Simulation summary

- hydroxylated anatase TiO2(001), with 4.7 terminal OH per nm², reaction O-H* + O-Ti(OMe)3* → (O)2Ti(OMe)2* + MeOH (later ligand exchange; following O-H* + Ti(OMe)4 → O-Ti(OMe)3* + MeOH; the grafted Ti is bonded to one O and one OH of the surface), 1.28 nm² cell: transition-state theory on RPBE//r2SCAN+rVV10 (remark: r2SCAN+rVV10 missed its lab check on barriers; may be largely strain) lg(k/s⁻¹) at 100 °C -0.9, lg(k/s⁻¹) at 200 °C 1.7, lg(k/s⁻¹) at 300 °C 3.5, lg(k/s⁻¹) at 400 °C 4.7
- isolated slab with 8 metal-atom layers built from bulk ferroelectric Pca21 ZrO$_{2}$ in the (101) orientation, polar axis along c, 4 H$_{2}$O adsorbed on each surface and 1 H⁺ transferred from the positive to the negative surface per 37 Å² cell: r2SCAN+rVV10 (remark: not checked against measurements) diagonal component of the surface stress tensor along the 5.06 Å cell edge (tension positive) 0.58 N/m, absolute in-plane shear surface stress parallel to the 5.06 Å cell edge 0.22 N/m
- gaseous Ti(CH3)2F2: ωB97X-D3(BJ) magnitude of the dipole moment 1.77 D
- fcc Cu Σ5 (210)[001] symmetric tilt GB with O on an interstitial site, one O atom per 0.14 nm² of GB area, tension normal to the GB at 0 K, lateral lattice parameters fixed, 30-site bicrystal, minimum width 3.6 Å, GB spacing 12 Å: PBEsol (remark: not checked against measurements; less sure, as a step didn't converge; the boundary with O gave way in part first, so it may depend much on the loading steps) segregation-induced change in ideal GB tensile strength relative to the clean GB -27.5 %